Computed values

Ta2N(10-10) (P-31m) on top of AlGaN2(100) (Pmc21) [wurtzite (11-20)] by r²SCAN+rVV10 with HSE06 band edges (remark: this method failed a lab check: a barrier's change between two metals on one substrate) -> φ_Bn 2.06 eV, φ_Bp 2.33 eV